{"compound": "tetragonal Ag4 Sc5 Tl1", "space_group": "P4/mmm", "method": "HSE", "remark": "doubtful: the average over energy may be far from the value at the Fermi level itself, and can even change the other way", "electronic density of states near the Fermi level (within about 0.2 eV) [states/eV per atom]": 0.555}
{"compound": "trigonal Al3 Ga3 In2 N8", "space_group": "P3m1", "method": "HSE", "mean atomic volume [Å^3/atom]": 12.0}
{"compound": "trigonal Co1 Ir1 Ru1", "space_group": "P3m1", "system": "at 8 GPa", "method": "GGA-PBEsol", "volumetric strain [%]": -2.425}
{"compound": "cubic Mo1 Rb4 S4", "space_group": "P-43m", "system": "+3.6% shear strain between [110] and [001]", "method": "r²SCAN", "remark": "doubtful", "electron effective mass [m_e]": 1.29}
{"compound": "rhombohedral As2 Ga5 N2 P1", "space_group": "R3m", "system": "-2.4% biaxial strain in the (0001) plane", "method": "PET-OMat-S (machine-learned potential)", "ΔE vs. the undeformed cell [meV/atom]": 10.80, "average in-plane stress (tensile positive) [GPa]": -4.102}
{"compound": "cubic Cu3 Ni1 Te4", "space_group": "P-43m", "method": "HSE", "heat of formation [eV atom⁻¹]": -0.04}
{"compound": "chalcopyrite copper aluminum disulfide", "system": "-0.5% biaxial strain in the (001) plane", "method": "HSE", "computed lowest direct bandgap [eV]": 3.216, "reciprocal of the direction-averaged inverse hole effective mass [m_e]": 0.786, "ΔE vs. the undeformed cell [meV/atom]": 0.487, "average in-plane stress (tensile positive) [GPa]": -0.703, "lab value": "unstrained CuAlS2 (I-42d): hole mass = 1.1 m_e (single crystal, heavy holes, topmost valence band V1, from exciton translation mass 1.0-1.3, exciton reflectivity analysis); unstrained CuAlS2 (chalcopyrite, I-42d): band gap = 3.49 eV (direct)"}
{"compound": "tetragonal Au1 Cs2 H5", "space_group": "I4mm", "system": "-3% biaxial strain in the (001) plane", "method": "PBEsol+D4", "electron effective mass [m_e]": 0.66}